{"formula": "clean Ta(110)", "case": "C atom (in C8H10O2Ru; bonded to 3 C and Ru; one of 2 alike) of the adsorbed product of the step Ru(dmbd)(CO)3 → Ru(dmbd)(CO)2* + CO* (dmbd = 2,3-dimethylbutadiene), surface coverage 0.81 nm⁻²", "xc": "r2SCAN ΔSCF on r2SCAN+rVV10 geometries", "remark": "not checked against measurements; the product may have lower forms", "core-level C 1s binding-energy shift (relative to C bonded to 3 C and Ru in gaseous Ru(dmbd)(CO)3, after adding the adsorbate-free surface's work function) [eV]": -1.65, "initial-state part of the C 1s shift (relative to C bonded to 3 C and Ru in gaseous Ru(dmbd)(CO)3, after adding the adsorbate-free surface's work function) [eV]": 0.48}
{"formula": "ZrN", "sg": "Fm-3m", "case": "B trapped at a vacancy of N, B next to 6 Zr, including the vacancy's formation, B taken from α-rhombohedral B, removed N referred to the pure element", "xc": "PBEsol on rescaled r2SCAN geometries", "remark": "not checked against measurements", "solution energy (without zero-point energy) [eV]": 2.60}